Relaxed structures from a DFT study of these cases:
- MoCl5 adsorbed on a full inhibitor layer of 3-hexyne (bound by hexyne + H* → C6H11*; 2.7 per nm²) on amorphous WO3 with 4.1 OH per nm² (a model of tungsten's native oxide)
- the reaction MoCl5 → MoCl4* + Cl* at a full inhibitor layer of 3-hexyne (bound by hexyne + H* → C6H11*; 2.7 per nm²) on amorphous WO3 with 4.1 OH per nm² (a model of tungsten's native oxide)
- the reaction O-H* + MoCl5 → O-MoCl4* + HCl at a full inhibitor layer of 3-hexyne (bound by hexyne + H* → C6H11*; 2.7 per nm²) on amorphous WO3 with 4.1 OH per nm² (a model of tungsten's native oxide)
- the reaction O-[C6H11]* + MoCl5 → O-MoCl4* + [C6H11]Cl at a full inhibitor layer of 3-hexyne (bound by hexyne + H* → C6H11*; 2.7 per nm²) on amorphous WO3 with 4.1 OH per nm² (a model of tungsten's native oxide)
- MoCl5 adsorbed on a full inhibitor layer of 3-hexyne (bound by hexyne + H* → C6H11*; 2.7 per nm²), less one molecule per cell, on amorphous WO3 with 4.1 OH per nm² (a model of tungsten's native oxide)
- the reaction MoCl5 → MoCl4* + Cl* at a full inhibitor layer of 3-hexyne (bound by hexyne + H* → C6H11*; 2.7 per nm²), less one molecule per cell, on amorphous WO3 with 4.1 OH per nm² (a model of tungsten's native oxide)
- the reaction O-H* + MoCl5 → O-MoCl4* + HCl at a full inhibitor layer of 3-hexyne (bound by hexyne + H* → C6H11*; 2.7 per nm²), less one molecule per cell, on amorphous WO3 with 4.1 OH per nm² (a model of tungsten's native oxide)
- the reaction O-[C6H11]* + MoCl5 → O-MoCl4* + [C6H11]Cl at a full inhibitor layer of 3-hexyne (bound by hexyne + H* → C6H11*; 2.7 per nm²), less one molecule per cell, on amorphous WO3 with 4.1 OH per nm² (a model of tungsten's native oxide)

They can include metastable forms and reference structures, such as a clean host or a free molecule. Learned potentials proposed many of the starting structures, and made any amorphous part.

A slab (C18Cl4H35MoO75W24, net moment 1 μB), relaxed in r2SCAN+rVV10 with the first 41 atoms held:
157
Lattice="13 0 0 -6.5 11.2583 0 0 0 30" pbc="T T F"
O 9.265 6.312 6
O 4.03 7.802 6.834
O 5.083 1.396 6.901
O 6.802 7.093 6.995
W 8.525 6.497 7.505
O 9.619 2.319 7.848
W 5.19 7.299 7.954
O -4.59 11.031 8.09
O 8.461 4.839 8.161
O -3.351 7.589 8.39
W 5.209 1.922 8.495
O -0.436 8.037 8.541
O 4.078 3.421 8.591
O 6.772 2.964 8.651
O 0 2.267 8.779
O 4.562 5.848 8.786
O 1.914 5.646 9.039
W 8.707 3.062 9.056
O 5.324 8.605 9.173
O 6.236 0.538 9.312
O -2.498 9.727 9.434
O 3.776 1.086 9.534
O 7.17 6.813 9.628
W -1.751 8.041 9.59
W 3.143 4.679 9.686
W -3.952 10.958 9.659
O -5.116 9.355 10.006
O -2.032 6.262 10.066
O 8.383 1.628 10.191
O 9.856 3.882 10.182
O 2.038 3.284 10.321
W 0.402 2.379 10.408
O 1.269 0.734 10.642
W 6.707 8.163 10.662
O -0.513 4.042 10.75
W 7.045 0.512 11.014
O 11.819 1.503 11.228
O 2.555 7.682 11.188
O 1.342 10.29 11.179
O 3.686 5.254 11.291
O -0.996 8.367 11.286
O 5.701 9.824 11.347
W -1.943 4.934 11.453
O 5.274 7.286 11.636
O 5.363 0.19 11.716
O -3.507 10.4 11.752
O 9.224 5.736 11.972
O 7.74 7.889 12.197
W 5.14 11.241 12.235
O -1.022 6.099 12.446
W 3.572 7.028 12.362
O 7.255 1.621 12.552
O 3.237 1.708 12.615
O 3.49 10.994 12.723
O 10.58 3.747 12.804
W 3.878 0.161 12.909
O 0.658 2.848 12.905
W -0.72 8.179 13.173
W 8.746 6.775 13.343
O 2.321 6.039 13.426
O -2.735 7.701 13.393
O 0.991 8.663 13.374
O 3.598 8.433 13.584
O 12.612 0.016 13.703
O -1.386 9.716 13.653
O 7.196 5.887 14.001
O 4.631 5.735 14.113
O 5.287 0.918 14.202
W 6.858 1.741 14.407
O 1.434 11.216 14.427
O 8.623 2.772 14.511
O 6.134 3.421 14.509
O 9.633 5.441 14.548
W 2.453 9.728 14.499
O -3.736 10.899 14.458
W 0.721 3.261 14.587
W 10.151 3.676 14.727
O -0.939 4.039 14.824
O -0.622 7.174 14.823
O 10.904 1.78 14.886
O 2.571 3.468 14.898
O 8.208 8.141 14.885
H -1.42 6.652 14.999
W 3.081 5.355 15.05
H 0.437 5.876 15.24
O 1.061 5.125 15.393
W 6.247 5.16 15.428
O 4.012 10.43 15.363
O 0.416 1.781 15.562
W -4.599 9.77 15.581
W 11.814 0.468 15.737
O 1.86 8.931 15.866
O 6.786 10.416 16.107
O 3.002 6.592 16.216
O 6.958 1.456 16.253
O 4.545 4.431 16.377
O 7.515 4.662 16.446
O 5.904 6.751 16.378
H -1.124 10.874 16.543
O 10.192 3.815 16.592
H -2.684 6.358 16.576
Cl 3.514 1.575 16.843
O -3.617 9.606 16.966
C 7.231 0.452 17.136
H 0.059 9.708 17.078
H 8.222 7.019 17.295
H -0.071 7.607 17.251
C -0.358 10.692 17.3
O 11.501 0.8 17.376
H 9.094 1.286 17.537
C -2.243 5.916 17.463
C -2.246 4.58 17.573
C 6.141 7.348 17.571
C 8.421 0.459 17.745
H 4.154 7.972 17.672
Mo 4.04 3.375 18.001
C 7.545 7.291 18.107
C -0.218 7.172 18.239
C 5.119 7.988 18.172
H 3.323 10.236 18.236
H 0.379 6.26 18.276
H -1.293 2.87 18.365
H 7.815 8.304 18.412
C -1.692 6.847 18.496
H -2.278 7.771 18.478
Cl 2.637 5.002 18.61
C -1.737 3.795 18.739
H 1.685 9.818 18.679
H -1.842 10.021 18.722
C 2.398 10.644 18.657
C -0.982 10.69 18.696
Cl 6.13 3.391 18.752
H 7.852 5.315 18.936
H 5.174 0.424 18.985
H 0.167 7.869 18.987
H -0.941 4.364 19.225
H 9.339 2.933 19.268
C 7.775 6.341 19.285
H 4.944 9.678 19.441
H -1.803 6.421 19.496
C 5.207 8.618 19.517
H -0.265 10.364 19.45
C 10.161 3.469 19.748
H 8.708 6.598 19.789
H 6.226 8.581 19.904
Cl 3.43 2.297 19.972
H 6.968 6.399 20.017
H 9.991 0.624 20.059
H 3.223 7.976 20.138
C 2.674 11.161 20.071
H 9.756 4.38 20.189
H 8.292 0.4 20.48
C 4.252 7.936 20.503
H 10.549 2.844 20.552
H 4.514 6.883 20.63
H 2.948 10.347 20.743
H 4.289 8.419 21.481

A slab (C18H36O75W24), relaxed in r2SCAN+rVV10 with the first 41 atoms held:
153
Lattice="13 0 0 -6.5 11.2583 0 0 0 30" pbc="T T F"
O 9.265 6.312 6
O 4.03 7.802 6.834
O 5.083 1.396 6.901
O 6.802 7.093 6.995
W 8.525 6.497 7.505
O 9.619 2.319 7.848
W 5.19 7.299 7.954
O -4.59 11.031 8.09
O 8.461 4.839 8.161
O -3.351 7.589 8.39
W 5.209 1.922 8.495
O -0.436 8.037 8.541
O 4.078 3.421 8.591
O 6.772 2.964 8.651
O 0 2.267 8.779
O 4.562 5.848 8.786
O 1.914 5.646 9.039
W 8.707 3.062 9.056
O 5.324 8.605 9.173
O 6.236 0.538 9.312
O -2.498 9.727 9.434
O 3.776 1.086 9.534
O 7.17 6.813 9.628
W -1.751 8.041 9.59
W 3.143 4.679 9.686
W -3.952 10.958 9.659
O -5.116 9.355 10.006
O -2.032 6.262 10.066
O 8.383 1.628 10.191
O 9.856 3.882 10.182
O 2.038 3.284 10.321
W 0.402 2.379 10.408
O 1.269 0.734 10.642
W 6.707 8.163 10.662
O -0.513 4.042 10.75
W 7.045 0.512 11.014
O 11.819 1.503 11.228
O 2.555 7.682 11.188
O 1.342 10.29 11.179
O 3.686 5.254 11.291
O -0.996 8.367 11.286
O 5.691 9.834 11.332
W -1.936 4.945 11.443
O 5.269 7.302 11.634
O 5.368 0.196 11.732
O -3.498 10.389 11.777
O 9.241 5.755 11.973
O 7.752 7.906 12.193
W 5.123 11.24 12.227
O -1.01 6.105 12.438
W 3.57 7.025 12.373
O 7.28 1.627 12.538
O 3.227 1.677 12.634
O 3.472 10.984 12.737
O 10.588 3.752 12.789
W 3.888 0.142 12.938
O 0.636 2.8 12.855
W -0.705 8.174 13.178
W 8.76 6.798 13.34
O -2.71 7.715 13.405
O 1.009 8.69 13.371
O 2.326 6.02 13.459
O 3.588 8.453 13.582
O 12.612 0.006 13.68
O -1.356 9.715 13.666
O 4.627 5.82 14.008
O 7.234 5.908 13.989
O 5.309 0.945 14.21
O 6.155 3.488 14.327
W 6.855 1.818 14.377
O 8.663 2.811 14.509
W 0.749 3.252 14.527
O 9.672 5.462 14.545
W 2.442 9.765 14.461
O -3.674 10.882 14.536
O 1.438 11.241 14.46
O 2.63 3.485 14.643
W 10.191 3.707 14.699
O -0.866 4.102 14.747
O 10.959 1.819 14.817
O -0.567 7.167 14.814
O 8.217 8.162 14.888
W 3.168 5.283 15.049
H -1.353 6.639 15.026
O 4.005 10.472 15.336
W 6.234 5.184 15.402
H 0.542 5.768 15.432
O 0.457 1.797 15.527
O 1.172 5.024 15.548
W -4.6 9.769 15.629
W 11.814 0.497 15.708
O 1.879 8.956 15.871
O 4.512 4.547 16.112
O 6.781 10.469 16.094
O 6.947 1.677 16.214
O 2.989 6.685 16.22
H 2.397 7.482 16.204
O 5.991 6.787 16.324
O 7.395 4.53 16.46
O 10.303 3.868 16.563
H 4.305 1.7 16.677
H -3.084 6.371 16.825
H 4.61 8.721 16.935
H -0.937 10.812 16.894
H -0.871 8.311 17.13
O -3.697 9.548 17.06
O 11.46 0.872 17.329
C 6.924 1.085 17.434
C -2.055 4.676 17.469
C -2.36 5.979 17.534
C 6.053 7.376 17.552
C 5.665 0.318 17.673
C 4.435 1.232 17.655
H -0.554 3.213 17.734
H 0.224 7.07 17.731
C 5.241 8.419 17.765
H 3.538 0.656 17.883
H 8.729 1.982 17.869
H 7.855 6.35 17.998
C -0.598 7.733 18.013
C 7.952 1.328 18.256
C -1.089 3.944 18.346
H 4.533 2.03 18.394
C 6.987 6.741 18.534
C -1.79 6.931 18.542
H -0.765 11.053 18.627
H -0.348 4.654 18.718
H 5.937 4.836 18.657
H 2.926 9.51 18.71
H -2.581 7.629 18.834
H -0.227 8.426 18.773
H 5.312 10.191 18.93
H 10.498 2.509 19.14
C 5.039 9.136 19.051
H 7.355 7.51 19.216
C 6.323 5.608 19.324
H -1.496 6.392 19.446
C -1.772 3.227 19.51
C 3.566 9.055 19.47
H 3.254 8.015 19.589
C 8.078 0.869 19.668
H 5.677 8.724 19.836
H 0.972 11.236 19.847
H 9.118 0.58 19.851
H 5.492 5.99 19.92
H 7.043 5.138 19.995
H -1.041 2.678 20.106
H 10.717 3.943 20.158
H 3.398 9.576 20.413
H 6.636 2.245 20.532
H 8.284 2.869 20.491
C 7.686 1.971 20.658
H 7.838 1.646 21.689

A slab (C18Cl5H36MoO75W24, net moment 1 μB), relaxed in r2SCAN+rVV10 with the first 41 atoms held:
159
Lattice="13 0 0 -6.5 11.2583 0 0 0 30" pbc="T T F"
O 9.265 6.312 6
O 4.03 7.802 6.834
O 5.083 1.396 6.901
O 6.802 7.093 6.995
W 8.525 6.497 7.505
O 9.619 2.319 7.848
W 5.19 7.299 7.954
O -4.59 11.031 8.09
O 8.461 4.839 8.161
O -3.351 7.589 8.39
W 5.209 1.922 8.495
O -0.436 8.037 8.541
O 4.078 3.421 8.591
O 6.772 2.964 8.651
O 0 2.267 8.779
O 4.562 5.848 8.786
O 1.914 5.646 9.039
W 8.707 3.062 9.056
O 5.324 8.605 9.173
O 6.236 0.538 9.312
O -2.498 9.727 9.434
O 3.776 1.086 9.534
O 7.17 6.813 9.628
W -1.751 8.041 9.59
W 3.143 4.679 9.686
W -3.952 10.958 9.659
O -5.116 9.355 10.006
O -2.032 6.262 10.066
O 8.383 1.628 10.191
O 9.856 3.882 10.182
O 2.038 3.284 10.321
W 0.402 2.379 10.408
O 1.269 0.734 10.642
W 6.707 8.163 10.662
O -0.513 4.042 10.75
W 7.045 0.512 11.014
O 11.819 1.503 11.228
O 2.555 7.682 11.188
O 1.342 10.29 11.179
O 3.686 5.254 11.291
O -0.996 8.367 11.286
O 5.673 9.819 11.305
W -1.934 4.937 11.44
O 5.278 7.289 11.624
O 5.359 0.201 11.723
O -3.496 10.371 11.773
O 9.216 5.749 11.989
O 7.743 7.907 12.224
W 5.099 11.23 12.19
O -1.019 6.101 12.441
W 3.574 7.024 12.367
O 3.215 1.647 12.644
O 7.274 1.61 12.558
O 3.451 10.984 12.722
O 0.661 2.794 12.755
O 10.567 3.742 12.771
W 3.893 0.118 12.936
W -0.684 8.167 13.176
O 2.333 6.018 13.425
W 8.771 6.793 13.351
O -2.715 7.717 13.43
O 1.021 8.683 13.354
O 12.6 0.018 13.625
O 3.606 8.455 13.572
O -1.341 9.712 13.635
O 4.635 5.812 14.009
O 7.243 5.994 14.121
O 5.294 0.933 14.227
W 6.854 1.785 14.407
W 0.773 3.236 14.433
O 6.183 3.48 14.369
O 8.669 2.799 14.522
O 9.679 5.448 14.548
W 2.476 9.766 14.463
O -3.73 10.809 14.514
O 1.455 11.235 14.469
O 2.647 3.471 14.571
W 10.203 3.688 14.698
O -0.853 4.052 14.678
O -0.541 7.172 14.823
O 10.968 1.797 14.864
W 3.173 5.261 15.022
O -4.696 8.262 15.005
H -1.376 6.784 15.13
H 0.538 5.754 15.316
O 4.042 10.452 15.322
O 0.495 1.77 15.411
O 1.166 5.007 15.444
W 6.227 5.164 15.456
W 11.897 0.46 15.655
O 1.898 8.929 15.848
W -4.404 9.778 15.816
O 6.893 10.424 15.901
O 4.482 4.493 16.098
O 6.964 1.635 16.238
O 2.953 6.639 16.207
H 2.39 7.458 16.195
O 10.346 3.869 16.544
O 7.361 4.486 16.531
O 5.883 6.708 16.459
Cl -2.271 9.191 16.571
H 4.755 8.866 16.872
H 9.295 1.776 17.175
O 11.669 0.778 17.311
H -0.446 3.19 17.313
Cl 2.5 0.541 17.527
C 7.304 1.3 17.508
C -2 4.62 17.491
H 9.393 5.91 17.52
H 4.87 2.616 17.728
C 5.554 7.148 17.707
H 5.514 0.207 17.818
H 0.1 4.786 17.783
C 4.95 8.342 17.801
O -4.883 9.098 17.819
C 8.576 1.423 17.904
C -0.686 4.045 17.944
C -2.618 5.723 17.932
H -0.358 7.355 17.851
C 6.12 0.95 18.344
H 2.498 9.596 18.26
H 4.118 4.905 18.537
H 6.585 5.479 18.534
C 5.281 2.192 18.645
C 5.835 6.209 18.844
C -0.644 7.112 18.877
H -2.723 7.596 18.858
H 2.482 7.962 18.923
C -2.114 6.697 18.957
H 5.893 2.958 19.122
C 4.423 8.948 19.053
C 2.887 8.967 19.063
H 4.775 9.982 19.133
H 0.033 6.34 19.246
Mo -4.606 10.07 19.234
H 6.468 0.49 19.27
H 10.104 0.953 19.285
C 9.053 1.251 19.309
H 4.449 1.948 19.307
C 4.566 5.501 19.331
C -0.687 3.593 19.403
H -1.361 2.75 19.544
H -0.481 8.004 19.485
H 9.341 3.395 19.589
H 0.315 3.273 19.693
H 3.826 6.227 19.669
H 6.272 6.775 19.667
H 8.51 0.449 19.813
H 4.798 8.418 19.931
Cl 0.402 0.289 20.045
H -2.336 6.318 19.964
H 2.516 9.357 20.013
C 8.9 2.548 20.118
H -0.997 4.394 20.075
Cl -2.537 10.289 20.112
H 4.797 4.839 20.167
H 7.845 2.775 20.28
Cl 7.849 8.516 20.825
H 9.386 2.459 21.092

A slab (C18Cl5H36MoO75W24, net moment 1 μB), relaxed in r2SCAN+rVV10 with the first 41 atoms held:
159
Lattice="13 0 0 -6.5 11.2583 0 0 0 30" pbc="T T F"
O 9.265 6.312 6
O 4.03 7.802 6.834
O 5.083 1.396 6.901
O 6.802 7.093 6.995
W 8.525 6.497 7.505
O 9.619 2.319 7.848
W 5.19 7.299 7.954
O -4.59 11.031 8.09
O 8.461 4.839 8.161
O -3.351 7.589 8.39
W 5.209 1.922 8.495
O -0.436 8.037 8.541
O 4.078 3.421 8.591
O 6.772 2.964 8.651
O 0 2.267 8.779
O 4.562 5.848 8.786
O 1.914 5.646 9.039
W 8.707 3.062 9.056
O 5.324 8.605 9.173
O 6.236 0.538 9.312
O -2.498 9.727 9.434
O 3.776 1.086 9.534
O 7.17 6.813 9.628
W -1.751 8.041 9.59
W 3.143 4.679 9.686
W -3.952 10.958 9.659
O -5.116 9.355 10.006
O -2.032 6.262 10.066
O 8.383 1.628 10.191
O 9.856 3.882 10.182
O 2.038 3.284 10.321
W 0.402 2.379 10.408
O 1.269 0.734 10.642
W 6.707 8.163 10.662
O -0.513 4.042 10.75
W 7.045 0.512 11.014
O 11.819 1.503 11.228
O 2.555 7.682 11.188
O 1.342 10.29 11.179
O 3.686 5.254 11.291
O -0.996 8.367 11.286
O 5.669 9.818 11.294
W -1.933 4.934 11.445
O 5.281 7.289 11.626
O 5.359 0.204 11.724
O -3.494 10.373 11.774
O 9.217 5.751 11.991
O 7.747 7.918 12.228
W 5.094 11.226 12.184
O -1.019 6.105 12.441
W 3.573 7.023 12.368
O 7.274 1.614 12.553
O 3.213 1.647 12.655
O 3.447 10.981 12.713
O 0.659 2.817 12.756
O 10.577 3.75 12.782
W 3.896 0.118 12.938
W -0.686 8.165 13.176
W 8.767 6.798 13.346
O 2.335 6.018 13.426
O -2.715 7.716 13.434
O 1.021 8.679 13.354
O 12.596 0.003 13.618
O 3.603 8.452 13.573
O -1.344 9.711 13.636
O 4.636 5.808 14.007
O 7.247 5.986 14.103
O 5.299 0.935 14.228
W 6.86 1.791 14.403
W 0.773 3.239 14.438
O 6.182 3.48 14.368
O 8.679 2.799 14.51
W 2.467 9.763 14.46
O -3.735 10.796 14.512
O 1.454 11.236 14.465
O 2.648 3.47 14.583
O 9.683 5.45 14.561
W 10.205 3.698 14.718
O -0.853 4.052 14.703
O -0.539 7.174 14.824
O 10.964 1.795 14.857
W 3.174 5.261 15.026
O -4.686 8.251 15.031
H -1.367 6.76 15.112
H 0.541 5.757 15.334
O 4.034 10.451 15.314
O 0.496 1.752 15.383
O 1.171 5.01 15.449
W 6.23 5.169 15.45
W 11.891 0.456 15.64
W -4.406 9.781 15.824
O 1.888 8.936 15.851
O 6.889 10.415 15.9
O 4.488 4.507 16.107
O 6.983 1.639 16.234
O 2.956 6.648 16.202
H 2.376 7.454 16.197
O 5.901 6.73 16.424
O 7.366 4.495 16.524
O 10.335 3.823 16.57
Cl -2.277 9.218 16.596
H 4.637 8.812 16.837
H -3.146 6.267 16.967
H 9.308 1.693 17.21
O 11.664 0.766 17.298
H 0.185 2.938 17.408
Cl 2.487 0.586 17.512
C 7.299 1.265 17.498
H 4.875 2.612 17.699
C -2.218 4.534 17.652
C 5.633 7.201 17.675
H 5.483 0.201 17.772
C -2.547 5.828 17.761
C 4.937 8.343 17.768
C 8.567 1.34 17.917
O -4.886 9.147 17.869
H 0.515 4.564 18.021
H -0.436 7.603 17.962
C 6.098 0.926 18.312
C 0.065 3.601 18.262
H 2.408 9.354 18.339
H 6.87 5.666 18.472
C 5.285 2.184 18.615
C -1.413 3.747 18.636
H 11.15 2.752 18.736
H 4.443 4.911 18.663
C 6.082 6.339 18.816
C -2.174 6.701 18.923
C -0.713 7.167 18.923
H -2.825 7.576 18.908
C 4.435 8.946 19.031
H 5.917 2.94 19.081
H 0.619 3.154 19.089
H -0.037 6.335 19.122
H 2.607 7.759 19.062
C 2.909 8.806 19.14
H 4.685 10.013 19.05
H 6.426 0.45 19.237
H 10.076 0.862 19.317
C 9.007 1.087 19.324
H 4.454 1.961 19.285
Mo -4.636 10.167 19.251
C 4.919 5.541 19.416
H -1.496 4.242 19.606
H 6.523 6.971 19.585
H 8.51 0.204 19.733
H -0.554 7.922 19.696
H 9.104 3.212 19.812
H 4.161 6.211 19.822
H -2.384 6.185 19.866
H 4.916 8.492 19.9
Cl 0.351 0.406 20.006
H 2.555 9.194 20.097
Cl -2.558 10.369 20.112
C 8.736 2.282 20.249
H 5.273 4.901 20.226
H 7.665 2.403 20.417
Cl 7.82 8.698 20.926
H 9.218 2.14 21.218

A slab (C18H36O75W24), relaxed in r2SCAN+rVV10 with the first 41 atoms held:
153
Lattice="13 0 0 -6.5 11.2583 0 0 0 30" pbc="T T F"
O 9.265 6.312 6
O 4.03 7.802 6.834
O 5.083 1.396 6.901
O 6.802 7.093 6.995
W 8.525 6.497 7.505
O 9.619 2.319 7.848
W 5.19 7.299 7.954
O -4.59 11.031 8.09
O 8.461 4.839 8.161
O -3.351 7.589 8.39
W 5.209 1.922 8.495
O -0.436 8.037 8.541
O 4.078 3.421 8.591
O 6.772 2.964 8.651
O 0 2.267 8.779
O 4.562 5.848 8.786
O 1.914 5.646 9.039
W 8.707 3.062 9.056
O 5.324 8.605 9.173
O 6.236 0.538 9.312
O -2.498 9.727 9.434
O 3.776 1.086 9.534
O 7.17 6.813 9.628
W -1.751 8.041 9.59
W 3.143 4.679 9.686
W -3.952 10.958 9.659
O -5.116 9.355 10.006
O -2.032 6.262 10.066
O 8.383 1.628 10.191
O 9.856 3.882 10.182
O 2.038 3.284 10.321
W 0.402 2.379 10.408
O 1.269 0.734 10.642
W 6.707 8.163 10.662
O -0.513 4.042 10.75
W 7.045 0.512 11.014
O 11.819 1.503 11.228
O 2.555 7.682 11.188
O 1.342 10.29 11.179
O 3.686 5.254 11.291
O -0.996 8.367 11.286
O 5.689 9.834 11.33
W -1.936 4.943 11.445
O 5.268 7.303 11.635
O 5.368 0.196 11.732
O -3.497 10.388 11.777
O 9.24 5.751 11.975
O 7.751 7.904 12.193
W 5.122 11.239 12.227
O -1.01 6.105 12.438
W 3.569 7.025 12.374
O 7.281 1.624 12.54
O 3.224 1.674 12.638
O 3.471 10.984 12.738
O 0.628 2.815 12.849
O 10.594 3.754 12.793
W 3.888 0.141 12.94
W -0.703 8.175 13.175
W 8.758 6.796 13.339
O -2.711 7.714 13.403
O 1.009 8.693 13.373
O 2.329 6.02 13.46
O 3.586 8.453 13.584
O -1.355 9.713 13.668
O 6.111 11.257 13.68
O 4.63 5.821 14.012
O 7.236 5.898 13.984
O 5.308 0.941 14.213
O 6.154 3.483 14.333
W 6.854 1.816 14.375
O 8.668 2.809 14.49
W 0.749 3.257 14.525
W 2.443 9.763 14.467
O -3.672 10.876 14.536
O 1.441 11.239 14.459
O 2.63 3.487 14.637
O 9.675 5.463 14.552
W 10.19 3.706 14.705
O 10.961 1.815 14.819
O -0.869 4.103 14.768
O -0.567 7.157 14.806
H -1.324 6.564 14.942
O 8.209 8.159 14.882
W 3.172 5.281 15.051
O 4.007 10.468 15.344
W 6.236 5.183 15.403
O 0.465 1.791 15.509
H 0.552 5.769 15.454
O 1.179 5.023 15.553
W -4.6 9.764 15.628
W 11.817 0.494 15.706
O 1.872 8.957 15.875
O 4.515 4.548 16.115
O 6.786 10.47 16.095
O 6.972 1.668 16.211
O 2.994 6.689 16.219
H 2.389 7.475 16.207
O 6.003 6.79 16.32
O 7.408 4.533 16.452
O 10.266 3.832 16.572
H -2.656 6.378 16.626
H 4.426 1.431 16.94
H -0.615 10.659 16.933
H 4.575 8.648 17.055
O -3.698 9.531 17.058
H -0.62 8.149 17.226
O 11.475 0.876 17.329
C 7.136 1.041 17.404
C -2.246 5.92 17.522
C 6.172 7.416 17.519
C -2.244 4.581 17.603
C 5.99 0.143 17.733
H 8.878 2.105 17.691
H 0.039 3.018 17.727
H 8.072 6.506 17.748
C 5.322 8.412 17.806
C 4.685 0.932 17.876
H 0.345 6.855 17.932
H 3.868 0.263 18.144
C 8.214 1.365 18.129
C -0.456 7.571 18.136
C 7.269 6.884 18.386
H 4.782 1.699 18.648
C -1.737 6.849 18.573
H 10.761 2.799 18.74
C -0.216 3.53 18.656
C -1.726 3.761 18.747
H 0.327 4.475 18.685
H -0.29 10.854 18.65
H 6.347 4.949 18.773
H -2.504 7.604 18.777
H -0.111 8.253 18.916
H 5.396 10.228 18.892
H 7.691 7.711 18.962
H 3.076 9.283 19.041
C 5.244 9.16 19.088
C 6.8 5.771 19.328
H 9.604 0.607 19.524
C 8.544 0.879 19.497
H 0.127 2.904 19.482
H -1.554 6.313 19.507
H -1.969 4.259 19.688
C 3.865 8.968 19.73
H 1.483 11.233 19.742
H 6.028 8.844 19.779
H 7.646 5.367 19.888
H 6.065 6.151 20.04
H 3.694 7.918 19.972
H 8.82 2.873 20.32
C 8.275 1.957 20.554
H 7.213 2.206 20.589
H 3.771 9.556 20.645
H 8.585 1.62 21.545

A slab (C18H36O75W24), relaxed in r2SCAN+rVV10 with the first 41 atoms held:
153
Lattice="13 0 0 -6.5 11.2583 0 0 0 30" pbc="T T F"
O 9.265 6.312 6
O 4.03 7.802 6.834
O 5.083 1.396 6.901
O 6.802 7.093 6.995
W 8.525 6.497 7.505
O 9.619 2.319 7.848
W 5.19 7.299 7.954
O -4.59 11.031 8.09
O 8.461 4.839 8.161
O -3.351 7.589 8.39
W 5.209 1.922 8.495
O -0.436 8.037 8.541
O 4.078 3.421 8.591
O 6.772 2.964 8.651
O 0 2.267 8.779
O 4.562 5.848 8.786
O 1.914 5.646 9.039
W 8.707 3.062 9.056
O 5.324 8.605 9.173
O 6.236 0.538 9.312
O -2.498 9.727 9.434
O 3.776 1.086 9.534
O 7.17 6.813 9.628
W -1.751 8.041 9.59
W 3.143 4.679 9.686
W -3.952 10.958 9.659
O -5.116 9.355 10.006
O -2.032 6.262 10.066
O 8.383 1.628 10.191
O 9.856 3.882 10.182
O 2.038 3.284 10.321
W 0.402 2.379 10.408
O 1.269 0.734 10.642
W 6.707 8.163 10.662
O -0.513 4.042 10.75
W 7.045 0.512 11.014
O 11.819 1.503 11.228
O 2.555 7.682 11.188
O 1.342 10.29 11.179
O 3.686 5.254 11.291
O -0.996 8.367 11.286
O 5.677 9.835 11.299
W -1.938 4.944 11.436
O 5.259 7.308 11.628
O 5.384 0.164 11.749
O -3.486 10.369 11.784
O 9.234 5.743 11.972
O 7.747 7.906 12.193
W 5.113 11.234 12.205
O -1.008 6.102 12.425
W 3.569 7.029 12.381
O 7.287 1.644 12.531
O 3.232 1.653 12.604
O 3.457 10.985 12.715
O 0.6 2.712 12.8
O 10.588 3.753 12.793
W 3.893 0.129 12.943
W -0.698 8.187 13.171
W 8.77 6.8 13.337
O -2.706 7.723 13.345
O 1.026 8.79 13.294
O 2.275 6.082 13.508
O 3.6 8.47 13.563
O 6.116 11.228 13.647
O -1.344 9.701 13.749
O 4.604 5.835 14.001
O 7.229 5.933 13.993
O 5.322 0.973 14.187
O 6.173 3.508 14.317
O 7.943 0.028 14.441
W 6.867 1.839 14.374
O 2.612 3.551 14.376
W 2.398 9.779 14.389
W 0.762 3.202 14.468
O 9.677 5.467 14.543
O -3.662 10.897 14.548
O 8.697 2.829 14.586
O 11.04 1.862 14.741
W 10.23 3.727 14.697
O -0.764 4.214 14.661
H -0.684 6.189 14.662
O -0.481 7.142 14.719
O 8.257 8.163 14.895
W 3.122 5.285 15.036
O 3.984 10.506 15.295
W 6.209 5.208 15.388
O 0.516 1.754 15.475
W 11.804 0.484 15.649
W -4.611 9.781 15.623
O 1.86 8.978 15.814
O 1.324 4.666 15.906
O 6.751 10.454 16.046
O 4.474 4.555 16.076
H 2.331 7.523 16.128
O 6.905 1.639 16.223
O 2.875 6.691 16.192
H 4.173 2.056 16.326
H 0.657 5.254 16.291
O 5.961 6.802 16.326
O 7.376 4.559 16.444
H -1.424 10.993 16.434
H -2.06 6.402 16.535
O 10.483 3.883 16.551
H -0.598 8.454 16.997
H 4.648 8.739 17.06
O -3.769 9.601 17.093
C 5.18 0.388 17.307
C 6.576 0.92 17.332
O 11.46 0.876 17.269
H 3.121 1.053 17.328
C 4.119 1.489 17.254
C -1.546 5.876 17.334
C -1.719 4.549 17.439
C 6.215 7.457 17.492
H 8.113 6.524 17.667
C 5.426 8.502 17.781
H -0.583 2.858 18.008
C -0.854 8.195 18.026
H 8.468 1.256 18.093
H 4.242 2.192 18.081
H 0.365 6.43 18.152
H -1.882 8.513 18.204
H -1.476 11.013 18.179
C 7.501 0.799 18.293
C -0.696 6.7 18.264
C 7.335 6.92 18.327
C -1.123 3.675 18.492
H -0.194 8.763 18.684
H 3.589 10.298 18.685
H 6.076 10.275 18.741
H 10.066 2.552 18.847
H 6.395 5.005 18.763
H 7.785 7.748 18.878
C 5.514 9.365 18.991
H -0.395 4.258 19.058
C 6.874 5.826 19.296
H -0.939 6.462 19.305
C 10.814 3.093 19.423
C 4.125 9.774 19.479
C 7.324 0.15 19.623
H 1.464 10.521 19.684
H 7.726 5.416 19.84
H 3.537 8.899 19.764
H 6.069 8.865 19.788
H -0.202 11.059 19.751
H 10.31 3.883 19.984
H 6.162 6.227 20.019
H 11.265 2.395 20.13
H 4.189 10.443 20.339
H 8.73 1.431 20.673
C 7.694 1.099 20.765
H 7.06 1.987 20.751
H 7.581 0.609 21.733
